{"compound": "monoclinic LaAg5Zn7", "space_group": "#5", "system": "(100)-oriented surface, film 13.7 angstroms in thickness", "method": "DFT (PBEsol)", "work function [eV]": 4.20}
{"compound": "orthorhombic CdHg2Te3", "space_group": "#22", "system": "(110)-oriented surface, film 7.5 angstroms in thickness", "method": "r2SCAN meta-GGA", "work function [eV]": 4.63}
{"compound": "Fe5CoNi4", "system": "thin (110)-oriented layer, approximately 8 Å in thickness, {310}-oriented in the parent tetragonal frame, manganese in place of the outermost iron", "method": "DFT (PBEsol)", "work function [eV]": 4.13}
{"compound": "orthorhombic Ru3Ir", "space_group": "#59", "system": "(100)-oriented surface, film 8.5 angstroms in thickness", "method": "r2SCAN meta-GGA", "work function [eV]": 5.17}
{"compound": "monoclinic HfVS2Se2", "space_group": "#6", "system": "two-dimensional (2D) nanosheet, 2 layers thick", "method": "HSE06+D3(BJ)", "remark": "doubtful", "work function [eV]": 6.25}
{"compound": "orthorhombic Ti2Pt3", "space_group": "#63", "system": "(010)-oriented surface, film 9.5 angstroms in thickness", "method": "rev-vdW-DF2", "work function [eV]": 4.70}
{"compound": "monoclinic TlCuTiTe3", "space_group": "#11", "system": "(010)-oriented surface, film 5.8 angstroms in thickness", "method": "r2SCAN+SOC", "work function [eV]": 4.85}
{"compound": "monoclinic Sr6N2OF3", "space_group": "#12", "system": "(010)-oriented surface, film 5.6 angstroms in thickness", "method": "MS1", "work function [eV]": 2.31}
{"compound": "Hf2Pd3Ag", "space_group": "P4mm", "system": "(110) surface, 4.8 Å film", "method": "DFT (PBEsol)", "work function [eV]": 4.24}
{"compound": "AuAg4In", "space_group": "P3m1", "system": "(11-20) surface, 7.4 Å film", "method": "DFT (PBEsol)", "work function [eV]": 4.32}
{"compound": "BaNi3", "space_group": "R-3m", "system": "(11-20) surface, 10.2 Å film", "method": "v2-sregTM", "work function [eV]": 3.04}
{"compound": "cubic ScPdCuSn", "space_group": "#216", "system": "(110)-oriented surface, film 9.1 angstroms in thickness", "method": "r2SCAN meta-GGA", "work function [eV]": 4.17}